Computed values

Task: estimate the r2SCAN result for Al$_{12}$RhY$_4$ (Im-3m).
Answer: reflectance at 450 nm 57 %, reflectance at 550 nm 57 %, reflectance at 633 nm 54 % and reflectance at 650 nm 54 %

Q: What does r2SCAN give for Au$_2$MgZn (P4/mmm)?
A: The reflectance at 450 nm is 84 %, the reflectance at 550 nm is 80 %, the reflectance at 633 nm is 77 % and the reflectance at 650 nm is 78 %.

Q: What does r2SCAN give for BaSr (P-6m2)?
A: The reflectance at 450 nm is 65 %, the reflectance at 550 nm is 54 %, the reflectance at 633 nm is 49 % and the reflectance at 650 nm is 49 %.

Q: What does r2SCAN give for AgS$_4$SbSc (Imma)?
A: The reflectance at 450 nm is 27 %, the reflectance at 550 nm is 30 %, the reflectance at 633 nm is 25 % and the reflectance at 650 nm is 24 %.